First-principles data

- aqueous-phase deprotonation reaction [Pd(H2O)4]²⁺ → [Pd(OH)(H2O)3]⁺ + H⁺: PBE0-D3(BJ)/SMD//B3LYP-D4 with no outer waters and a literature proton hydration energy (remark: the same calculation in ωB97M-V/SMD missed its lab check; the method's mean absolute error on like measurements is 4.1 log units) −log Ka at 25 °C -0.5
- solution-phase equilibrium [YF2(H2O)6]⁺ ⇄ [YF2(OH)(H2O)4] + H⁺ + H2O (solvent: water): DLPNO-CCSD(T)/CBS//B3LYP-D4 plus ωB97M-V/SMD solvation with no outer waters and a literature proton hydration energy (remark: the same calculation in ωB97M-V/SMD missed its lab check; the method's mean absolute error on like measurements is 4.4 log units) −log Ka at 25 °C 11.7
- solution-phase equilibrium [Ba(HO2)(H2O)8]⁺ ⇄ [Ba(HO2)(OH)(H2O)6] + H⁺ + H2O (solvent: water), ligand, in any protonation state: peroxide: PBE0-D3(BJ)/SMD//B3LYP-D4 with no outer waters and a literature proton hydration energy (remark: the same calculation in ωB97M-V/SMD missed its lab check; the method's mean absolute error on like measurements is 4.1 log units) −log Ka at 25 °C 16.5
- ionization equilibrium HNCS ⇌ H⁺ + NCS⁻ (aqueous), ligand, in any protonation state: thiocyanate: r²SCAN-D4/SMD//B3LYP-D4 with no outer waters and a literature proton hydration energy (remark: the same calculation in ωB97M-V/SMD missed its lab check; the method's mean absolute error on like measurements is 3.4 log units) −log Ka at 25 °C 3.0
- aqueous-phase deprotonation reaction [Ni(NH3)2(H2O)4]²⁺ → [Ni(NH3)2(OH)(H2O)3]⁺ + H⁺: ωB97M-V/SMD//B3LYP-D4 with 12 explicit outer waters (remark: this method missed its lab check; the method's mean absolute error on like measurements is 1.6 log units) −log Ka at 25 °C 8.5, standard molar Gibbs energy of reaction at 25 °C 48.7 kJ/mol
- the aqueous equilibrium [Hf(H3SiO4)(OH)3(H2O)2] ⇌ [Hf(H3SiO4)(OH)4(H2O)]⁻ + H⁺, ligand, in any protonation state: silicate: ωB97M-V/C-PCM//B3LYP-D4 with no outer waters and a literature proton hydration energy (remark: the same calculation in ωB97M-V/SMD missed its lab check) −log Ka at 25 °C 5.7
- aqueous equilibrium [YF4(H2O)3]⁻ ⇌ [YF4(OH)(H2O)]²⁻ + H2O + H⁺: PBE0-D3(BJ)/SMD//B3LYP-D4 with 12 explicit outer waters (remark: the same calculation in ωB97M-V/SMD missed its lab check; the method's mean absolute error on like measurements is 2.2 log units) −log Ka at 25 °C 7.4
- the aqueous equilibrium [Zn(C3H4N2)(H2O)5]²⁺ ⇌ [Zn(C3H4N2)(OH)(H2O)3]⁺ + H2O + H⁺, ligand, in any protonation state: pyrazole: r²SCAN-D4/SMD//B3LYP-D4 with no outer waters and a literature proton hydration energy (remark: the same calculation in ωB97M-V/SMD missed its lab check; the method's mean absolute error on like measurements is 4.0 log units) −log Ka at 25 °C 8.4
- reaction [Al(SO4)(H2O)5]⁺(aq) ⇌ [Al(SO4)(OH)(H2O)4](aq) + H⁺(aq), ligand, in any protonation state: sulfate: PBE0-D3(BJ)/SMD//B3LYP-D4 with no outer waters and a literature proton hydration energy (remark: the same calculation in ωB97M-V/SMD missed its lab check; the method's mean absolute error on like measurements is 4.1 log units) −log Ka at 25 °C 2.6
- acid dissociation [As(OH)3] ⇌ [AsO(OH)2]⁻ + H⁺ in water: PBE0-D3(BJ)/SMD//B3LYP-D4 with 12 explicit outer waters (remark: the same calculation in ωB97M-V/SMD missed its lab check; the method's mean absolute error on like measurements is 2.2 log units; a structure keeps a stray imaginary mode) −log Ka at 25 °C 7.9
- aqueous-phase deprotonation reaction [Sn(C3H4N2)(H2O)3]²⁺ → [Sn(C3H4N2)(OH)(H2O)2]⁺ + H⁺, ligand, in any protonation state: pyrazole: ωB97M-V/C-PCM//B3LYP-D4 with no outer waters and a literature proton hydration energy (remark: the same calculation in ωB97M-V/SMD missed its lab check) −log Ka at 25 °C -7.9
- aqueous-phase reaction Zn(C3H2O4)(H2O)4 + H2O → Zn(C3H2O4)(OH)(H2O)4⁻ + H⁺, ligand, in any protonation state: malonate: r²SCAN-D4/SMD//B3LYP-D4 with 12 explicit outer waters (remark: the same calculation in ωB97M-V/SMD missed its lab check; the method's mean absolute error on like measurements is 2.6 log units) −log Ka at 25 °C 9.0